Simulation summary

According to r2SCAN+U, tetragonal francium rubidium vanadium fluoride Fr₂Rb₂V₃F₁₀ in I4/mmm has a density of 5.59 g/cm³ and an energy above competing phases of 34 meV/atom. At the r2SCAN level, orthorhombic palladium vanadium oxide PdVO₃ in Cmcm shows a density of 4.30 g/cm³, an energy above competing phases of 316 meV/atom and a cohesive energy of 4.99 eV/atom.